MgScGaS4 (Imma), substitutional phosphorus on the sulfur site (next to 1 Ga, 1 Mg and 2 Sc), 1/16 substitution
functional: r²SCAN+rVV10
net spin moment of the cell: 1 μB
largest spin moment on one atom: 0.415 μB

K2NaIrH6 (Fm-3m), substitutional titanium on the iridium site, 1/4 substitution
functional: r2SCAN meta-GGA
net spin moment of the cell: 1 μB
largest spin moment on one atom: 0.638 μB